DFT results

We ran transition-state theory on rev-vdW-DF2//r2SCAN+rVV10 on the reaction Si(nBu)(OH)3 → C4H11O3Si* + H* (by O-H scission, opening one of the surface's Si-O bonds; Si(nBu)(OH)3 = butyltrihydroxysilane) on SiOCH, modeled as methylated amorphous SiO$_2$ with 2.8 Si-CH$_3$ and 1.4 OH per nm² (1.45 nm² supercell, gas pressure 10 Pa) (remark: this method missed its lab check on sticking probabilities; one patch of a glass that a learned potential made; the product can fall back, so it assumes a further step that takes 1 s; the slab may have a lower form) and found that its log10 of the net rate per site in s⁻¹ at 150 °C, ignoring competing reactions is -2.7, its log10 of the net rate per site in s⁻¹ at 250 °C, ignoring competing reactions is -4.9, its log10 of the net rate per site in s⁻¹ at 350 °C, ignoring competing reactions is -6.6 and its log10 of the net rate per site in s⁻¹ at 450 °C, ignoring competing reactions is -7.8.